According to PBEsol on HSE06 bands with spin–orbit coupling, rhombohedral ZnAlPSe (R3m, rhombohedral) has a hole mobility at 300 K (in the basal plane) of 104.5 cm²/(V s), a hole mobility at 300 K (along c) of 66.19 cm²/(V s), a hole mobility at 300 K (in the strained plane, on average) of 104.5 cm²/(V s) and a hole mobility at 300 K (normal to the strained plane) of 66.19 cm²/(V s).
According to PBEsol on HSE06 bands with spin–orbit coupling, rhombohedral ordered In$_{0.5}$Ga$_{0.5}$N (R3m, rhombohedral) has a hole mobility at 300 K (in the basal plane) of 120.6 cm²/(V s), a hole mobility at 300 K (along c) of 35.97 cm²/(V s), a hole mobility at 300 K (in the strained plane, on average) of 120.6 cm²/(V s) and a hole mobility at 300 K (normal to the strained plane) of 35.97 cm²/(V s).
At the PBEsol on HSE06 bands with spin–orbit coupling level, AgAlSe2 (P-4m2) shows a hole mobility at 300 K (in the basal plane) of 40.70 cm²/(V s), a hole mobility at 300 K (along c) of 45.09 cm²/(V s), a hole mobility at 300 K (in the strained plane, on average) of 40.70 cm²/(V s) and a hole mobility at 300 K (normal to the strained plane) of 45.09 cm²/(V s).
At the PBEsol on HSE06 bands with spin–orbit coupling level, tetragonal magnesium germanium diphosphide (P$\bar{4}$m2, tetragonal) shows a hole mobility at 300 K (in the basal plane) of 79.23 cm²/(V s), a hole mobility at 300 K (along c) of 40.52 cm²/(V s), a hole mobility at 300 K (along the stress) of 79.23 cm²/(V s) and a hole mobility at 300 K (across the stress, on average) of 59.87 cm²/(V s).
At the PBEsol on HSE06 bands with spin–orbit coupling level, trigonal GaBNP (P3m1, trigonal) shows a hole mobility at 300 K (in the basal plane) of 277.3 cm²/(V s), a hole mobility at 300 K (along c) of 79.68 cm²/(V s), a hole mobility at 300 K (in the strained plane, on average) of 178.5 cm²/(V s) and a hole mobility at 300 K (normal to the strained plane) of 277.3 cm²/(V s).
At the PBEsol on HSE06 bands with spin–orbit coupling level, trigonal SrAl$_{2}$C$_{2}$ (P$\bar{3}$m1, trigonal) shows a hole mobility at 300 K (in the basal plane) of 70.34 cm²/(V s), a hole mobility at 300 K (along c) of 34.48 cm²/(V s), a hole mobility at 300 K (in the strained plane, on average) of 70.34 cm²/(V s) and a hole mobility at 300 K (normal to the strained plane) of 34.48 cm²/(V s).
At the PBEsol on HSE06 bands with spin–orbit coupling level, AlBAs2 (P-4m2) shows a hole mobility at 300 K (in the basal plane) of 1011 cm²/(V s) and a hole mobility at 300 K (across the stress, on average) of 1011 cm²/(V s).
At the PBEsol on HSE06 bands with spin–orbit coupling level, tetragonal InPS$_{4}$ (I$\bar{4}$, tetragonal) shows a hole mobility at 300 K (in the basal plane) of 18.17 cm²/(V s), a hole mobility at 300 K (along c) of 21.99 cm²/(V s), a hole mobility at 300 K (along the stress) of 21.99 cm²/(V s) and a hole mobility at 300 K (across the stress, on average) of 18.17 cm²/(V s).
At the PBEsol on HSE06 bands with spin–orbit coupling level, trigonal In$_{2}$AlN$_{3}$ (P$\bar{3}$m1, trigonal) shows a hole mobility at 300 K (in the basal plane) of 51.44 cm²/(V s), a hole mobility at 300 K (along c) of 107.7 cm²/(V s), a hole mobility at 300 K (in the strained plane, on average) of 51.44 cm²/(V s) and a hole mobility at 300 K (normal to the strained plane) of 107.7 cm²/(V s).
According to PBEsol on HSE06 bands with spin–orbit coupling, hexagonal zinc telluride (P6$_{3}$mc, hexagonal) has a hole mobility at 300 K (in the basal plane) of 178.5 cm²/(V s), a hole mobility at 300 K (along c) of 90.83 cm²/(V s), a hole mobility at 300 K (along the stress) of 90.83 cm²/(V s) and a hole mobility at 300 K (across the stress, on average) of 178.5 cm²/(V s). When ZnTe (F-43m) is measured, the hole mobility is 0.01 m²/(V s) (300 K, p-type) and the hole mobility is 100 cm²/(V s) (298 K). When ZnTe (zinc blende, F-43m) is measured, the hole mobility is 100 cm²/(V s) (approximate).
According to PBEsol on HSE06 bands with spin–orbit coupling, CdI2-type silicon(IV) sulfide (P$\bar{3}$m1, trigonal) has a hole mobility at 300 K (in the basal plane) of 73.13 cm²/(V s), a hole mobility at 300 K (along c) of 5.278 cm²/(V s), a hole mobility at 300 K (along the stress) of 73.13 cm²/(V s) and a hole mobility at 300 K (across the stress, on average) of 39.20 cm²/(V s).
According to PBEsol on HSE06 bands with spin–orbit coupling, HfSiC2 (P3m1) has a hole mobility at 300 K (in the basal plane) of 36.58 cm²/(V s), a hole mobility at 300 K (along c) of 20.42 cm²/(V s), a hole mobility at 300 K (along the stress) of 20.42 cm²/(V s) and a hole mobility at 300 K (across the stress, on average) of 36.58 cm²/(V s).
At the PBEsol on HSE06 bands with spin–orbit coupling level, hexagonal platinum disulphide (P6$_{3}$mc, hexagonal) shows a hole mobility at 300 K (in the basal plane) of 40.44 cm²/(V s), a hole mobility at 300 K (along c) of 43.80 cm²/(V s), a hole mobility at 300 K (in the strained plane, on average) of 40.44 cm²/(V s) and a hole mobility at 300 K (normal to the strained plane) of 43.80 cm²/(V s).